compound, theory, result
WSeS on MoS2, r²SCAN+rVV10 with HSE06 band edges, electron barrier from the lower sheet into the upper 0.158 eV
Pb(111) grown on Th(111), r²SCAN+rVV10, work of separation 1.80 J/m²; shortest distance across 3.45 Å; contact potential 0.0789 eV